* ordered Sn0.5Si2.5N4 [Pm]: HSE06 hybrid DFT mean nearest-neighbour (NN) distance of silicon for a coordination number of 4 1.750 Å, mean nearest-neighbour (NN) distance of tin for a coordination number of 4 1.956 Å
* Ag2SiS3 [P21/c]: r2SCAN meta-GGA mean nearest-neighbour (NN) distance of silicon for a coordination number of 4 2.137 Å
* Si2GeC3 [Cm]: r2SCAN meta-GGA mean nearest-neighbour (NN) distance of silicon for a coordination number of 4 1.894 Å, mean nearest-neighbour (NN) distance of germanium for a coordination number of 4 1.963 Å
* ordered BeSi0.5Ge0.5P0.5Sb0.5As [P1]: r2SCAN meta-GGA mean nearest-neighbour (NN) distance of silicon for a coordination number of 4 2.403 Å
* MgZnSiO4 [Cm]: r2SCAN meta-GGA mean nearest-neighbour (NN) distance of silicon for a coordination number of 4 1.653 Å
* BaZn2SiGeO7 [P21/m]: r2SCAN meta-GGA mean nearest-neighbour (NN) distance of silicon for a coordination number of 4 1.635 Å, mean nearest-neighbour (NN) distance of germanium for a coordination number of 4 1.762 Å